First-principles data

We ran r2SCAN-D4/SMD//B3LYP-D4 on the Si–Si bond of the Si cluster SiH(OH)₂–SiH₃ oxidized by aqueous CH3C(O)OOH in the presence of HF (extra explicit H2O: 3, etchant: 1 M and preassociated, oxidation: multistep) (remark: this method missed its lab check; in ωB97M-V/SMD it lies below a neighboring minimum, so is no barrier from that side) and found that its ΔG‡(TS1) vs. separated reactants (Si–O formation + H transfer, 25 °C) is 51.7 kJ mol⁻¹ and its ΔG‡(TS2, H transfer) measured from the separated reactants at 25 °C is 46.0 kJ mol⁻¹.
We ran ωB97M-V/SMD//B3LYP-D4 on H₃PO₄-promoted aqueous Ge-Ge hydrolysis in germanium modeled as the GeH(GeH₃)₂-GeH₃ cluster (reactants plus 3 explicit H2O, etchant conc. 1 M, direct non-adduct route) (remark: this method missed its lab check; no saddle was found, so a constrained structure stands in for it) and found that its free energy of activation for step 1 (Ge-Ge bond rupture with Ge-O bond formation) relative to the separate reactants at 25 °C is 181.4 kJ mol⁻¹.
We ran r2SCAN-D4/SMD//B3LYP-D4 on the aqueous cleavage of the Si-N bond of SiF3-NHBH2 (a cluster model of SiBN) by water (helped by H3PO4) (3 further explicit waters, etchant at 1 mol/L, associative path) (remark: this method missed its lab check; no saddle was found, so a constrained structure stands in for it) and found that its G_rel of the 1st TS (forming Si–O bond, 25 °C, zero at separated reactants) is 42.6 kJ mol⁻¹.
We ran ωB97M-V/SMD//B3LYP-D4 on the aqueous reaction in which the HO₂⁻ anion oxidizes the germanium–silicon bond of the SiGe model cluster GeH₂F-SiH₃ (3 additional explicit water molecules, 1 M etchant, stepwise oxidation) (remark: this method missed its lab check; no saddle was found, so a constrained structure stands in for it; in ωB97M-V/SMD it lies below a neighboring minimum, so is no barrier from that side) and found that its G_rel of the 1st TS (forming Ge–O bond, 25 °C, zero at separated reactants) is 10.5 kJ mol⁻¹.
We ran LC-ωPBE-D3(BJ)/SMD//B3LYP-D4 on neutral Ge–S bond hydrolysis in GeH₂(OH)–SGeH₃ (GeS₂ cluster model) in water (neat H₂O, associative path, 3 added explicit H₂O) (remark: this method missed its lab check; in ωB97M-V/SMD it lies below a neighboring minimum, so is no barrier from that side) and found that its ΔG‡(TS1) relative to separated reactants (Ge–O formation + 2 H transfers, 25 °C) is 87.5 kJ mol⁻¹.
We ran r2SCAN-D4/SMD//B3LYP-D4 on the rupture of the Si–N linkage of SiF₃–N(SiH₃)₂ (a molecular model of silicon nitride) on reaction with the F⁻ ion in water (6 additional explicit water molecules, 1 M etchant, associative mechanism) (remark: this method missed its lab check; no saddle was found, so a constrained structure stands in for it) and found that its G_rel of the 1st TS (forming Si–F bond, 25 °C, zero at separated reactants) is 19.0 kJ mol⁻¹.
We ran ωB97M-V/SMD//B3LYP-D4 on Si-Si bond cleavage in Si(SiH₃)F₂-SiH₃ (a cluster model of silicon) by OH⁻ in aqueous solution (without additional explicit water molecules, etchant 1 mol L⁻¹, associative route) (remark: this method missed its lab check; no saddle was found, so a constrained structure stands in for it; with so few waters the separated reactants lie too high, so the etchant seems too reactive) and found that its G_rel of the 1st TS (forming Si–O bond, 25 °C, zero at separated reactants) is 18.8 kJ mol⁻¹.
When the aqueous cleavage of the Hf-O bond of Hf(OH)3-OHf(OH)3 (a cluster model of HfO2) by H3PO4 (1 further explicit water, etchant at 1 mol/L, a path on which the metal first binds the new group) is calculated with LC-ωPBE-D3(BJ)/SMD//B3LYP-D4 (remark: this method missed its lab check; in ωB97M-V/SMD it lies below a neighboring minimum, so is no barrier from that side; includes the metal's uptake of water; the metal may hold too few waters; forms with a further bridge, which can be much lower, were left out), the G_rel of the 1st TS (forming Hf–O bond, 25 °C, zero at separated reactants) is -51.9 kJ mol⁻¹.